Formula	Space group	Case	Method	Remark	Result
MgAgSn	F-43m	(110) surface, 4.6 Å film	LDA	doubtful	mean density of states in a window of roughly ±0.2 eV centred on EF 0.560 states/eV per atom
hexagonal Hf6Sb2As	P-62m	(10-10) face, 19.4 Å film	v2-sregTM	doubtful: the cells may differ in a second way, such as a distortion that only some of them made, so their differences needn't come from the stated change	mean density of states in a window of roughly ±0.2 eV centred on EF 0.675 states/eV per atom
ZrNiSi	I4/mmm	(001) surface, 12.9 Å film	r²SCAN	-	mean density of states in a window of roughly ±0.2 eV centred on EF 0.544 states/eV per atom
tetragonal Ga2Sn2Bi	I4/mmm	-	PBEsol+D3(BJ)	-	mean density of states in a window of roughly ±0.2 eV centred on EF 0.576 states/eV per atom
hexagonal MgScAu2Si2	P-6m2	-	r²SCAN	-	mean density of states in a window of roughly ±0.2 eV centred on EF 0.304 states/eV per atom
rhombohedral SrPtAl2	R-3m	(10-10) face, 9.9 Å film	GGA-PBEsol	-	mean density of states in a window of roughly ±0.2 eV centred on EF 0.555 states/eV per atom
rhombohedral W7Cr6	R-3m	(10-11) face, 12.4 Å film	GGA-PBEsol	-	mean density of states in a window of roughly ±0.2 eV centred on EF 1.037 states/eV per atom
Ni4Au2Sn7	-	(001) film, about 8 Å thick (on the ordered crystal's own axes), with Pb for the outermost Sn	LDA	-	mean density of states in a window of roughly ±0.2 eV centred on EF 0.635 states/eV per atom
orthorhombic CaMg5Ga2	Immm	-	r²SCAN+SOC	-	mean density of states in a window of roughly ±0.2 eV centred on EF 0.342 states/eV per atom
trigonal HgSbAs	P3m1	-	r²SCAN+SOC	-	mean density of states in a window of roughly ±0.2 eV centred on EF 0.260 states/eV per atom; average electron speed at the Fermi level 7.955 10⁵ m/s
orthorhombic Au2Zn2Al	Cmc2_1	-	HSE	-	mean density of states in a window of roughly ±0.2 eV centred on EF 0.178 states/eV per atom
tetragonal Y4AgZn	P4/mmm	(110) face, 5.0 Å film	GGA-PBEsol	-	mean density of states in a window of roughly ±0.2 eV centred on EF 1.313 states/eV per atom
orthorhombic Sc5SbSe4	Immm	-	GGA-PBEsol	-	mean density of states in a window of roughly ±0.2 eV centred on EF 0.544 states/eV per atom; Hill shear modulus 42.96 GPa; Young's modulus (Voigt–Reuss–Hill average) 110.4 GPa; Voigt-Reuss-Hill Poisson ratio ν_VRH 0.285; longitudinal wave velocity of the polycrystalline aggregate 5.175 km s⁻¹; polycrystalline transverse sound velocity 2.837 km s⁻¹
tetragonal BaCuCrAs2	I-4m2	(100) face, 4.1 Å film	MVS	-	mean density of states in a window of roughly ±0.2 eV centred on EF 0.285 states/eV per atom; spin polarization near the Fermi level 100 %; maximum local spin moment 3.463 Bohr magnetons
tetragonal La3AuZn2	P4/mmm	(110) face, 7.9 Å film	HSE	doubtful	mean density of states in a window of roughly ±0.2 eV centred on EF 0.861 states/eV per atom
Ti3Ge2	P4/mbm	(100) surface, 13.5 Å film	r²SCAN	-	mean density of states in a window of roughly ±0.2 eV centred on EF 0.948 states/eV per atom
orthorhombic BaMgAuGa2	Imm2	(100) face, 8.9 Å film	HSE	-	mean density of states in a window of roughly ±0.2 eV centred on EF 0.605 states/eV per atom
cubic Ta4InSe4S4	F-43m	(001) face, 10.4 Å film	HSE	-	mean density of states in a window of roughly ±0.2 eV centred on EF 0.298 states/eV per atom
Y2ScTe2	P4/mbm	(100) surface, 12.0 Å film	HSE	-	mean density of states in a window of roughly ±0.2 eV centred on EF 0.749 states/eV per atom
cubic BaAgSi	P2_13	(001) face, 10.2 Å film	TASK	-	mean density of states in a window of roughly ±0.2 eV centred on EF 0.484 states/eV per atom
orthorhombic SrAgAl2Si	Imm2	(010) face, 6.6 Å film	v2-sregTM	-	mean density of states in a window of roughly ±0.2 eV centred on EF 0.431 states/eV per atom
orthorhombic V5Cu	Cmmm	(010) face, 12.0 Å film	vdW-DF-cx	-	mean density of states in a window of roughly ±0.2 eV centred on EF 1.588 states/eV per atom
GaGe2Bi	-	(110) slab, about 8 Å thick	r²SCAN	-	mean density of states in a window of roughly ±0.2 eV centred on EF 0.155 states/eV per atom
Sr3Mg2Au3Sn	Amm2	(010) surface, 20.2 Å film	HSE12s	-	mean density of states in a window of roughly ±0.2 eV centred on EF 0.536 states/eV per atom
tetragonal BaAu2SnSb	I-4m2	(100) face, 4.7 Å film	HSE	-	mean density of states in a window of roughly ±0.2 eV centred on EF 0.347 states/eV per atom
L12 UAl3	-	-	HSE	not the ground state	mean density of states in a window of roughly ±0.2 eV centred on EF 0.379 states/eV per atom; spin polarization near the Fermi level 16.89 %; maximum local spin moment 2.345 Bohr magnetons
tetragonal Zr4NbN4	I4/m	(100) face, 7.1 Å film	r²SCAN	-	mean density of states in a window of roughly ±0.2 eV centred on EF 0.373 states/eV per atom
tetragonal SrAg2SbAs	P4/nmm	(100) face, 4.6 Å film	HISS	doubtful	mean density of states in a window of roughly ±0.2 eV centred on EF 0.363 states/eV per atom
rhombohedral Co3Ni	R-3m	(11-20) face, 7.3 Å film	HSE03	-	mean density of states in a window of roughly ±0.2 eV centred on EF 0.263 states/eV per atom; spin polarization near the Fermi level 12.25 %; maximum local spin moment 2.198 Bohr magnetons
tetragonal ZrCoGe	P4/nmm	(001) face, 6.4 Å film	GGA-PBEsol	-	mean density of states in a window of roughly ±0.2 eV centred on EF 0.607 states/eV per atom; spin polarization near the Fermi level -21.77 %; maximum local spin moment 0.722 Bohr magnetons
Ni2HfSi	Pmma	(001) surface, 18.1 Å film	r²SCAN	-	mean density of states in a window of roughly ±0.2 eV centred on EF 0.624 states/eV per atom
tetragonal IrPt3	P4/nmm	-	HSE	-	mean density of states in a window of roughly ±0.2 eV centred on EF 1.077 states/eV per atom